DFT results

Compound  Symmetry  Case  Method  Remark  Result
amorphous Ta54C36N10  -  melt-quenched  r2SCAN on PBEsol geometries  some light atoms bonded to each other; one sample is partly crystalline; a learned potential made the glass  DOS(EF) 0.33 states/(eV atom)
Co  P63/mmc, #194  randomly distributed Si_Co substitutional defects, 3.1 per 100 lattice sites, begun with parallel moments  GGA-PBEsol  -  Fermi-level DOS per atom 0.85 states/(eV atom)
RhAl  Pm-3m, #221  nitrogen atoms inserted at random interstitial positions, 11.8 per 100 lattice sites  LDA on PBEsol geometries  a cell changed shape, which a film might not allow; not fully relaxed  Fermi-level DOS per atom 0.33 states/(eV atom)
NbSi2  P6222, #180  randomly located niobium vacancy defects (V_Nb), 5.8 per 100 lattice sites, or 17% of the Nb sites  GGA-PBEsol  -  Fermi-level DOS per atom 0.32 states/(eV atom)
WC  P-6m2  randomly placed S atoms on C sites, 2.9 per 100 lattice sites, or 6% of the C sites  LDA on PBEsol geometries  -  Fermi-level DOS per atom 0.11 states/(eV atom)
WSi2  I4/mmm, #139  disorder due to antisite defects, long-range order parameter 0.90, where 1 is ordered and 0 random  r2SCAN on PBEsol geometries  -  Fermi-level DOS per atom 0.20 states/(eV atom); ΔE per atom with respect to the ideal crystal 0.164 eV per atom
TiSi2  Fddd  free-standing 0.64 nm thick (001) film, with a the shortest axis and c the longest, 3 atomic layers, with 5.1 O atoms/nm² adsorbed in an ordered layer on the top face  r²SCAN  -  density of states at the Fermi energy per conductor atom 0.426 states/(eV atom)
Mo  Im-3m, #229  hydrogen atoms inserted at random interstitial positions, 12.0 per 100 lattice sites  r2SCAN on PBEsol geometries  -  Fermi-level DOS per atom 0.63 states/(eV atom)
CuAl2  I4/mcm, #140  free-standing [001] NW (diameter 1.35 nm), 48 atoms per repeat, as Al32Cu16  r²SCAN  partly reconstructed from the ideal cut  Fermi-level DOS per atom 0.329 states/(eV atom)
CoSi2  Fm-3m  free-standing 1.13 nm thick (110) film, 6 atomic layers  RPBE on rescaled r2SCAN geometries  -  Fermi-level DOS per atom 0.413 states/(eV atom)
RuAl  Pm-3m  free-standing 0.63 nm thick (110) film, 3 atomic layers, with 7.9 Cl atoms/nm² adsorbed in an ordered layer on the top face  r²SCAN  magnetic here, unlike the bulk, perhaps spuriously; functionals differ widely on its moments  density of states at the Fermi energy per conductor atom 0.551 states/(eV atom)
MoSi2  I4/mmm, #139  free-standing [110] NW (diameter 0.58 nm), 9 atoms per repeat, as Mo3Si6  PBEsol on rescaled r2SCAN geometries  partly reconstructed from the ideal cut  broadened density of states at the Fermi level (EF in the band gap) 0.0273 states/(eV atom)
ZrN  Fm-3m, #225  randomly distributed Al_Zr substitutional defects, 2.9 per 100 lattice sites, or 6% of the Zr sites  r2SCAN on PBEsol geometries  -  Fermi-level DOS per atom 0.31 states/(eV atom)
Cu  Fm-3m, #225  randomly distributed Al_Cu substitutional defects, 2.9 per 100 lattice sites  GGA-PBEsol  -  Fermi-level DOS per atom 0.29 states/(eV atom)
TaSi2  P6222, #180  randomly distributed Si_Ta substitutional defects, 5.8 per 100 lattice sites, or 17% of the Ta sites  r2SCAN on PBEsol geometries  many defects may have changed form on relaxing  Fermi-level DOS per atom 0.29 states/(eV atom)
IrAl  Pm-3m, #221  unsupported 0.85-nm-thick nanosheet with (110) faces, made, 4 atomic layers  PBEsol + non-self-consistent spin-orbit coupling on rescaled r2SCAN geometries  -  Fermi-level DOS per atom 0.402 states/(eV atom)